Calculated properties

Q: What does r2SCAN+rVV10 give for P4/nmm LaOCl(001) on Im-3m Nb(110) (remark: this method missed its lab check)?
A: The total (electronic + ionic) dielectric constant of the film's bulk phase along the interface normal is 10.5 and the optical dielectric constant of the film's bulk crystal along the film normal is 3.95.

Q: What does r2SCAN+rVV10 give for cubic ZrO2(111) deposited on hexagonal Co(0001) (remark: this method missed its lab check)?
A: The total (electronic + ionic) dielectric constant of the film's bulk phase along the interface normal is 37.8 and the optical dielectric constant of the film's bulk crystal along the film normal is 5.33.

Task: estimate the r2SCAN+rVV10 result for orthorhombic Si2CN4(100) deposited on hexagonal Ti(0001), which rearranged (remark: this method missed its lab check).
Answer: total (electronic + ionic) dielectric constant of the film's bulk phase along the interface normal 5.17 and optical dielectric constant of the film's bulk crystal along the film normal 2.85

Task: estimate the r2SCAN+rVV10 result for pyrochlore La2Zr2O7(110) deposited on cubic Ir(110) (remark: this method missed its lab check).
Answer: total (electronic + ionic) dielectric constant of the film's bulk phase along the interface normal 28.1 and optical dielectric constant of the film's bulk crystal along the film normal 4.48

Q: What does r2SCAN+rVV10 give for monoclinic HfZrO4(001) deposited on cubic TiC(100) (remark: this method missed its lab check)?
A: The total (electronic + ionic) dielectric constant of the film's bulk phase along the interface normal is 19.9 and the optical dielectric constant of the film's bulk crystal along the film normal is 4.82.

Q: What does r2SCAN+rVV10 give for trigonal Mg(OH)2(0001) deposited on cubic TaC(100) (remark: this method missed its lab check)?
A: The total (electronic + ionic) dielectric constant of the film's bulk phase along the interface normal is 4.10 and the optical dielectric constant of the film's bulk crystal along the film normal is 2.56.

Q: What does r2SCAN+rVV10 give for Aea2 Si2CN4(100) on Fm-3m Ir(111) (remark: this method missed its lab check)?
A: The total (electronic + ionic) dielectric constant of the film's bulk phase along the interface normal is 5.17 and the optical dielectric constant of the film's bulk crystal along the film normal is 2.85.

Task: estimate the r2SCAN+rVV10 result for perovskite LaLuO3(100) deposited on fcc Pd(100) (remark: this method missed its lab check).
Answer: total (electronic + ionic) dielectric constant of the film's bulk phase along the interface normal 25.0 and optical dielectric constant of the film's bulk crystal along the film normal 4.44

Task: estimate the r2SCAN+rVV10 result for rhombohedral Ga2O3(0001) deposited on fcc Pt(111) (remark: this method missed its lab check).
Answer: total (electronic + ionic) dielectric constant of the film's bulk phase along the interface normal 17.9 and optical dielectric constant of the film's bulk crystal along the film normal 3.95

Task: estimate the r2SCAN+rVV10 result for cubic MgAl2O4(100) deposited on cubic Ir(100) (remark: this method missed its lab check).
Answer: total (electronic + ionic) dielectric constant of the film's bulk phase along the interface normal 7.88 and optical dielectric constant of the film's bulk crystal along the film normal 2.94

Q: What does r2SCAN+rVV10 give for cubic ZrO2(111) (distorted by relaxation) deposited on hexagonal WN(0001) (remark: this method missed its lab check)?
A: The total (electronic + ionic) dielectric constant of the film's bulk phase along the interface normal is 37.8 and the optical dielectric constant of the film's bulk crystal along the film normal is 5.33.

Task: estimate the r2SCAN+rVV10 result for P-3m1 La2O3(0001) on P-6m2 WN(10-10) (remark: this method missed its lab check).
Answer: total (electronic + ionic) dielectric constant of the film's bulk phase along the interface normal 24.9 and optical dielectric constant of the film's bulk crystal along the film normal 4.42

Task: estimate the r2SCAN+rVV10 result for rhombohedral Al2O3(0001) deposited on single-layer WS2 (remark: this method missed its lab check).
Answer: total (electronic + ionic) dielectric constant of the film's bulk phase along the interface normal 11.2 and optical dielectric constant of the film's bulk crystal along the film normal 3.08

Task: estimate the r2SCAN+rVV10 result for tetragonal ZrO2(001) deposited on α-Ta(100) (remark: this method missed its lab check).
Answer: total (electronic + ionic) dielectric constant of the film's bulk phase along the interface normal 18.1 and optical dielectric constant of the film's bulk crystal along the film normal 4.73

Q: What does r2SCAN+rVV10 give for rhombohedral LaAlO3(01-12) (distorted by relaxation) deposited on single-layer WS2 (remark: this method missed its lab check)?
A: The total (electronic + ionic) dielectric constant of the film's bulk phase along the interface normal is 25.7 and the optical dielectric constant of the film's bulk crystal along the film normal is 4.44.

Task: estimate the r2SCAN+rVV10 result for zircon-type HfSiO4(110) deposited on cubic RuAl(100) (remark: this method missed its lab check).
Answer: total (electronic + ionic) dielectric constant of the film's bulk phase along the interface normal 11.4 and optical dielectric constant of the film's bulk crystal along the film normal 3.66

Q: What does r2SCAN+rVV10 give for I-42d SiO2(100) on monolayer WSe2 (remark: this method missed its lab check)?
A: The total (electronic + ionic) dielectric constant of the film's bulk phase along the interface normal is 3.75 and the optical dielectric constant of the film's bulk crystal along the film normal is 2.20.

Q: What does r2SCAN+rVV10 give for cubic SrF2(111) deposited on single-layer WS2 (remark: this method missed its lab check)?
A: The total (electronic + ionic) dielectric constant of the film's bulk phase along the interface normal is 6.49 and the optical dielectric constant of the film's bulk crystal along the film normal is 2.18.

Q: What does r2SCAN+rVV10 give for Fm-3m BaF2(111) on Fm-3m CoSi2(111) (remark: this method missed its lab check)?
A: The total (electronic + ionic) dielectric constant of the film's bulk phase along the interface normal is 7.33 and the optical dielectric constant of the film's bulk crystal along the film normal is 2.30.

Q: What does r2SCAN+rVV10 give for cubic HfO2(110) (distorted by relaxation) deposited on fcc Au(110) (remark: this method missed its lab check)?
A: The total (electronic + ionic) dielectric constant of the film's bulk phase along the interface normal is 31.9 and the optical dielectric constant of the film's bulk crystal along the film normal is 4.93.

Q: What does r2SCAN+rVV10 give for SiO2(101) [P4_12_12] deposited on single-layer WS2 (remark: this method missed its lab check)?
A: The total (electronic + ionic) dielectric constant of the film's bulk phase along the interface normal is 4.01 and the optical dielectric constant of the film's bulk crystal along the film normal is 2.25.

Q: What does r2SCAN+rVV10 give for trigonal SiO2(10-10) deposited on cubic RuAl(110) (remark: this method missed its lab check)?
A: The total (electronic + ionic) dielectric constant of the film's bulk phase along the interface normal is 4.51 and the optical dielectric constant of the film's bulk crystal along the film normal is 2.43.

Task: estimate the r2SCAN+rVV10 result for tetragonal MgF2(110) deposited on cubic VN(100) (remark: this method missed its lab check).
Answer: total (electronic + ionic) dielectric constant of the film's bulk phase along the interface normal 5.29 and optical dielectric constant of the film's bulk crystal along the film normal 1.96

Q: What does r2SCAN+rVV10 give for orthorhombic LaScO3(001) deposited on cubic RuAl(110) (remark: this method missed its lab check)?
A: The total (electronic + ionic) dielectric constant of the film's bulk phase along the interface normal is 29.9 and the optical dielectric constant of the film's bulk crystal along the film normal is 4.74.